Calculated properties

Compound, Space group, Case, Functional, Remark, Result
amorphous Ga-Zn oxide (Ga:Zn = 1:1), -, "O atom (bonded to 2 Ga and 2 Zn at 1.85 to 2.21 Å), defect-free, quenched sample 7", HSE06 on r2SCAN geometries, such values missed their lab check; a learned potential made the glass, oxygen-17 quadrupolar coupling C_Q 3.96 MHz
reaction of the F⁻ anion with SiF3–OSiH3 (model compound for SiO2) that cleaves the Si–O linkage in water, -, "3 further explicit waters, etchant at 1 mol/L, associative path", DLPNO-CCSD(T)/CBS//B3LYP-D4 plus ωB97M-V/SMD solvation, this method missed its lab check; the change with temperature is unreliable, log10(k_Eyring/s⁻¹) per bond at 80 °C with 1 mol/L etchant 4.1
alpha-quartz SiO2, "P3221, no. 154", "Ga replacing Si adjacent to Zr replacing Si, charge 0, spin 1/2, about C1 symmetry, nucleus: Si with 4 O at 1.60 to 1.62 Å, 3.46 Å from the atom with the most spin", HSE06 hybrid DFT, "HSE06, which gave the structure, may spread the hole too far", N↑ − N↓ in the atom's Voronoi cell 0.000 electrons; l = 0 projected spin population in the atom's PAW sphere -0.001 electrons; spin-up minus spin-down p occupation in the atom's PAW sphere -0.001 electrons; d-projected spin magnetization within the atom's PAW sphere 0.002 electrons
chlorine-passivated Si(100)-2×1 surface with one chlorine atom on each dimer atom, -, "etch step Cl2(g) → Cl (held as an anion, near the surface but with no covalent bond to it) + Cl (on the site's own Si and its neighbour Si), with the surface's Si-Si (the named bond) parted (the first reaction of Cl2 near the Si-Si dimer bond of (*Si)2(*SiCl)SiCl; biaxially strained by -2%), 1.14 nm² cell", HSE06-D3(BJ)//r2SCAN+rVV10, not checked against measurements, binding energy of the reactant to the surface (negative if bound) -0.18 eV; product energy minus the sum of the isolated reactant energies 0.16 eV
gas-phase formation of PtClF5 and BCl2F from PtF6 and BCl3 via ligand exchange, -, -, PW6B95-D3(BJ)//ωB97X-D3(BJ), not checked against measurements; strong spin-orbit coupling is left out, enthalpy of the transition state at 298 K relative to the separated reactants for step 2 of 2 on the triplet pathway -52.9 kJ mol⁻¹
clean GaAs(110), -, "reaction PH3(g) → PH2* + H* (dissociative adsorption; PH2 goes to the In atom and H to the As atom) at two bonded surface atoms (bare In and bare As), 1.35 nm² cell", HSE06-D3(BJ)//r2SCAN+rVV10, not checked against measurements; the adsorbed state is at another site, binding energy before reaction (negative if bound) -0.95 eV
CHCHCHCHCCH + O → CHCHCCHCCH + OH reaction with all species adsorbed on Ir(100), -, -, harmonic transition-state theory on RPBE//rev-vdW-DF2, -, "log10 of the forward rate constant in s⁻¹ at 200 °C, per site at unit coverages -0.6; log10 of the forward rate constant in s⁻¹ at 300 °C, per site at unit coverages 1.8; log10 of the forward rate constant in s⁻¹ at 400 °C, per site at unit coverages 3.5; log10 of the backward rate constant in site⁻¹ s⁻¹ at 300 °C and unit coverages 0.5"
amorphous In-Ga-Zn oxide (In:Ga:Zn = 1:1:4), -, "Zn atom (bonded to 4 O; 3.96 Å from the defect) at an O vacancy (charge +2; the missing O was bonded to 1 In and 3 Zn; nearest metals Zn at 1.8 Å, Zn at 2.0 Å, Zn at 2.2 Å, In at 2.4 Å and Ga at 3.5 Å)", r2SCAN meta-GGA, "not checked against measurements; a learned potential made the glass; without the cell's charged background, about 0.2 eV higher per unit of positive charge; with the core hole its sign may differ", "Zn 1s binding energy shift without final-state effects, relative to the Zn average in the defect-free film 0.19 eV; Zn 1s binding energy shift without final-state effects, relative to the same atom in the absence of the defect -0.15 eV"
clean NiAl(110) surface, -, "ordered monolayer of the phosphonic acid C6H7O3P (R-PO(OH)2 → RPO3* + H2, R = phenyl), 4.33 molecules per nm², 2 per cell", r2SCAN+rVV10 on rev-vdW-DF2 geometries, not checked against measurements, reaction energy per molecule relative to the uncoated surface and gas-phase molecules (negative = favorable) -2.61 eV; work function of the unfunctionalized surface 4.86 eV
ordered Sc0.125Al0.875N, "Cm, no. 8", "Se replacing N, an ordered alloy, on the 2a site with 4 Al neighbours at a mean 1.94 Å", r2SCAN meta-GGA, -, Bader charge of the Se atom in charge state +1 -1.67 e
one O2 molecule on free-standing graphene containing a divacancy with 4 N atoms substituted at its rim, -, -, HSE06-D3(BJ) on r2SCAN+rVV10 geometries, "r2SCAN+rVV10 missed its lab check on the few such cases measured; one such state, which may not be the lowest", "ΔE_diss for dissociative adsorption, negative if exothermic from the free gas 0.319 eV"
amorphous In-Zn mixed oxide with a molar In-to-Zn ratio of 1:3, -, "Zn atom (bonded to 4 O; to 5 O without the defect; 2.14 Å from the defect) at an O vacancy holding one H (charge -1; as H on metal; the missing O was bonded to 1 In and 3 Zn; nearest metals Zn at 1.3 Å, In at 2.0 Å, Zn at 2.1 Å, Zn at 2.3 Å and Zn at 3.1 Å)", HSE06 on r2SCAN geometries, "such values missed their lab check; a learned potential made the glass; it may ionize in a larger cell; metals trap two of the electrons, and in HSE06 such forms are almost never as stable as charge +1; the sign means little, as η is near 1", ⁶⁷Zn C_Q -9.2 MHz
ordered AlSb0.125As0.875, "F-43m, no. 216", "Zn interstitial, an ordered alloy", DD-RSH-CAM, a lower state may be missing; this method missed its lab check on levels, zero-phonon line (ZPL) for hole capture at q = +1 1.03 eV; reorganisation energy λ for hole capture by a centre of charge +1 0.48 eV; emission peak energy for radiative hole capture in charge state +1 0.55 eV; emission FWHM at 300 K for hole capture in charge state +1 0.38 eV
Cl at the Σ9 symmetric tilt boundary with GB plane (114) and tilt axis [1-10] in bcc W, -, "most stable interstitial site, one solute atom per 0.85 nm²", r2SCAN meta-GGA, this method missed its lab check, E_seg vs. substitutional solute in bulk W (E_seg < 0: segregation favored) -3.21 eV
aqueous reaction H2O + H16GeO2Si9 (SMILES [OH][Ge]1([OH])[SiH]2[SiH2][SiH]3[SiH2][SiH]([SiH2]2)[SiH2][SiH]1[SiH2]3) → H18GeO3Si9 (SMILES [OH][Ge]([OH])([OH])[SiH]1[SiH2][SiH]2[SiH2][SiH2][SiH2][SiH]([SiH2]2)[SiH2]1), -, "undissociated molecules at 1 mol/L in pure water, no explicit solvent", ωB97M-V/C-PCM//B3LYP-D4, checked against only a few measurements, ΔG_rxn at 25 °C 2.7 kJ mol⁻¹
clean hexagonal 4H-SiC(11-20), -, "surface Si atom (bonded to 3 C, and to N of the adsorbate; level with the adsorbate-free surface's top heavy atom; one of 3 alike) beside intact adsorbed Hf(NMe2)4, coverage 0.93 per nm²", r2SCAN ΔSCF on r2SCAN+rVV10 geometries, "its lab check passed, but had no case like this; partly dissociated, with a bond stretched by over 18%", binding energy E_b of the silicon 2p3/2 level with respect to the vacuum level of the surface without adsorbates (calibrated to one measured line) 105.69 eV; Si 2p3/2 chemical shift referenced to the substrate's own Si 2p3/2 line 0.16 eV; ΔBE_initial(Si 2p3/2) vs. substrate peak 0.02 eV; relaxation contribution to the Si 2p3/2 chemical shift with respect to the substrate peak 0.14 eV